DFT results

Na4Pu3MoN8 (space group Cm, monoclinic); r2SCAN; electrons per atom (filled shells, N 2p): 3.9; band centre from the valence band top (filled shells, N 2p): -2.94 eV
KNaWBr6 (space group P-31c, trigonal); r2SCAN+U+rVV10; electrons per atom (filled shells, K 3p): 6.0; band centre from the valence band top (filled shells, K 3p): -12.39 eV; electrons per atom (filled shells, W 5d): 4.3; electrons per atom (filled shells, Br 4p): 5.5; band centre from the valence band top (filled shells, Br 4p): -1.90 eV